| Formula | Space group | Method | ρ [g/cm3] | Energy relative to competing phases [meV/atom] | Cohesive energy Ec [eV/atom] | D(EF) [per eV per atom] |
|---|---|---|---|---|---|---|
| ordered Mg₁.₅Zn₁.₅Ga₄ | Immm, No. 71 | r2SCAN | 5.62 | 51 | 2.36 | 0.31 |